| Crystal | Space group | System | Theory | Remark | Result |
|---|---|---|---|---|---|
| SrCu4As2 (strontium copper arsenide) | R-3m | - | PBEsol | - | calculated band-gap energy 0.00 eV |
| Ga5PAs4 | I-4m2 | - | r2SCAN+D3(BJ) | - | V/N 21.9 Å³ per atom |
| iridium monoboride | Pnma | - | r²SCAN | doubtful | V/N 11.5 Å³ per atom |
| Ta-Ni compound TaNi | P4/nmm | - | PET-MAD-S 1.6 (machine-learned potential) | without LO-TO splitting | maximum zone-center phonon frequency (no LO-TO splitting) 232 cm⁻¹ |
| HfTiSb (hafnium titanium antimonide) | P4/nmm | - | PBEsol | - | electrical resistivity at 300 K 22.3 μΩ·cm |
| RbVN2 (rubidium vanadium nitride) | Fd-3m | - | SCAN | - | ΔE_f -0.96 eV/atom |
| LaFe2C2 (lanthanum iron carbide) | I4/mmm | (001) biaxial strain, ε_∥ = +4.5%, ε_⊥ = 0 | HSE06 | without LO-TO splitting | maximum zone-center phonon frequency (no LO-TO splitting) 558 cm⁻¹ |
| Cd5STe2Se2 | P1 | - | PET-OMAD-S (machine-learned potential) | - | isotropic shear modulus μ (Hill approximation) 14.31 GPa; isotropic Young's modulus in the Voigt–Reuss–Hill (VRH) scheme 39.02 GPa; highest Gamma-point phonon wavenumber of the calculated cell 258.9 cm⁻¹; E_mix (ref. Cd5STe4 and Cd5SSe4, both I-4) 6.050 meV atom⁻¹; Hill-averaged Poisson ratio 0.363; longitudinal sound speed in the polycrystalline material 3.438 km/s |